Computed values

With WC, we obtain for a neutral vacancy on the indium sublattice (VIn) (site 5 of 6) in In2 N1 P1 (No. 8) (36-atom host supercell) (remark: doubtful: the moment doesn't fit the electron count, so bands are partly filled on this k-mesh) a total magnetic moment per cell of 2.184 μ_B and a maximum atom-resolved spin moment of 0.602 μ_B.
With LDA+U, we obtain for a rhenium-on-scandium substitution (ReSc) in 2H-ScCuO2 (25% Re substitution) a total magnetic moment per cell of 0.026 μ_B and a maximum atom-resolved spin moment of 0.021 μ_B.
Calculations on an antimony-on-iron substitution (SbFe) in full-Heusler Co2FeAl (1/8 substitution) with r²SCAN+rVV10 yield a total magnetic moment per cell of 37.05 μ_B and a maximum atom-resolved spin moment of 2.986 μ_B.
With optB86b-vdW+U, we obtain for a gadolinium-on-yttrium substitution (GdY) in A-type Y2O3 (1/18 substitution) a total magnetic moment per cell of 7 μ_B and a maximum atom-resolved spin moment of 6.842 μ_B.
Calculations on an arsenic-on-oxygen substitution (AsO) in Li2 O1 (No. 225) (1/16 substitution) with r2SCAN yield a total magnetic moment per cell of 1 μ_B and a maximum atom-resolved spin moment of 0.352 μ_B.
With r²SCAN+rVV10, we obtain for an arsenic-on-oxygen substitution (AsO) (5-fold site) in Ba2 La1 Nb1 O6 (No. 12) (1/24 substitution) a total magnetic moment per cell of 1 μ_B and a maximum atom-resolved spin moment of 0.449 μ_B.
Calculations on a neutral vacancy on the cadmium sublattice (VCd) (next to 2 S and 2 Te) in Cd4 S3 Te1 (No. 115) (32-atom host supercell) with optB86b-vdW (remark: doubtful: the moment doesn't fit the electron count, so bands are partly filled on this k-mesh) yield a total magnetic moment per cell of 0.698 μ_B and a maximum atom-resolved spin moment of 0.127 μ_B.
Calculations on a manganese-on-aluminum substitution (MnAl) in wurtzite AlN (No. 186) (1/36 substitution) with r2SCAN yield a total magnetic moment per cell of 4 μ_B and a maximum atom-resolved spin moment of 3.297 μ_B.